{"formula": "InAs (F-43m) at a substitutional Ga doping level of 2.8×10²⁰ cm⁻³ (In-site dopant fraction x = 1.56%)", "case": "without spin-orbit coupling, r2SCAN+rVV10 cell size and shape kept as before doping, periodically spaced neutral dopants", "xc": "LAK on r²SCAN geometries", "remark": "not checked against measurements", "number of free carriers per dopant in the host's bands": 0.00}
{"formula": "tin-doped TiO2 in the anatase (I41/amd) structure (Sn on 1.56% of Ti sites, 4.6×10²⁰ Sn atoms per cm³)", "case": "periodically doped with neutral impurities, r2SCAN cell parameters from before doping, excluding SOC", "xc": "DFT (r2SCAN)", "remark": "not checked against measurements", "number of free carriers per dopant in the host's bands": 0.00}
{"formula": "O-doped BP (F-43m, 3.12% of P sites substituted, 1.3×10²¹ cm⁻³)", "case": "non-SOC calculation, ordered array of charge-neutral dopants, undoped r2SCAN cell parameters, dopant point group 3m", "xc": "TASK on r²SCAN geometries", "remark": "not checked against measurements; one dopant per cell can't show mixed charge states", "number of free carriers per dopant in the host's bands": 0.00}
{"formula": "GaN (P63mc) with P on 2.78% of the N sites (1.2×10²¹ cm⁻³)", "case": "periodic array of neutral dopants, at the undoped r2SCAN lattice, no spin-orbit coupling", "xc": "DFT (r2SCAN)", "remark": "not checked against measurements", "number of free carriers per dopant in the host's bands": 0.00}
{"formula": "molybdenum-doped cubic SrTiO3 (space group Pm-3m), 3.7% Ti-site substitution, 6.2×10²⁰ cm⁻³", "case": "periodic array of neutral dopants, at the undoped r2SCAN lattice, site symmetry 4/mmm, no spin-orbit coupling", "xc": "TASK on r²SCAN geometries", "remark": "not checked against measurements; another form is close in energy, and other methods may prefer it; one dopant per cell can't show mixed charge states", "number of free carriers per dopant in the host's bands": 0.00}
{"formula": "GaN in the P63mc structure containing 6.1×10²⁰ indium impurities per cubic centimeter on 1.39% of the gallium lattice positions", "case": "periodically doped with neutral impurities, r2SCAN cell parameters from before doping, excluding SOC", "xc": "DFT (r2SCAN)", "remark": "not checked against measurements", "number of free carriers per dopant in the host's bands": 0.00}
{"formula": "InGaZnO4 (R3m) with La on 11.1% of the Ga sites (1.4×10²¹ cm⁻³)", "case": "crystal with Ga and Zn in separate layers, periodic array of neutral dopants, at the undoped r2SCAN lattice, no spin-orbit coupling", "xc": "TASK on r²SCAN geometries", "remark": "not checked against measurements", "number of free carriers per dopant in the host's bands": 0.00}
{"formula": "HfS2 (P-3m1) with Nb on 2.08% of the Hf sites (3.1×10²⁰ cm⁻³)", "case": "bulk layered crystal, periodic array of neutral dopants, at the undoped r2SCAN+rVV10 lattice, site symmetry 2/m, no spin-orbit coupling", "xc": "LAK on r²SCAN+rVV10 geometries", "remark": "not checked against measurements; another form is close in energy, and other methods may prefer it; one dopant per cell can't show mixed charge states", "number of free carriers per dopant in the host's bands": 0.00}
{"formula": "4H-SiC (P63mc) with Pb on 2.78% of the C sites (1.3×10²¹ cm⁻³)", "case": "periodic array of neutral dopants, site beside 4 Si (hexagonal), at the undoped r2SCAN lattice, site symmetry 3m, no spin-orbit coupling", "xc": "HSE06 on r²SCAN geometries", "remark": "not checked against measurements; another form is close in energy, and other methods may prefer it", "number of free carriers per dopant in the host's bands": 0.00}
{"formula": "zinc-blende SiC (3C, F-43m) with 6.25% S substitution on the Si sublattice (3.0×10²¹ dopants/cm³)", "case": "non-SOC calculation, ordered array of charge-neutral dopants, undoped r2SCAN cell parameters, dopant point group 3m", "xc": "TASK on r²SCAN geometries", "remark": "not checked against measurements; another form is close in energy, and other methods may prefer it; one dopant per cell can't show mixed charge states", "number of free carriers per dopant in the host's bands": 0.00}
{"formula": "AlAs (F-43m) at a substitutional Ge doping level of 6.8×10²⁰ cm⁻³ (Al-site dopant fraction x = 3.12%)", "case": "periodically doped with neutral impurities, r2SCAN cell parameters from before doping, excluding SOC", "xc": "DFT (r2SCAN)", "remark": "not checked against measurements; one dopant per cell can't show mixed charge states", "number of free carriers per dopant in the host's bands": 0.00}
{"formula": "MgZnO2 (Pmc21) with Zr on 6.25% of the Zn sites (1.3×10²¹ cm⁻³)", "case": "ordered alloy, periodic array of neutral dopants, at the undoped r2SCAN lattice, no spin-orbit coupling", "xc": "HSE06 on r²SCAN geometries", "remark": "not checked against measurements; one dopant per cell can't show mixed charge states", "number of free carriers per dopant in the host's bands": 0.00}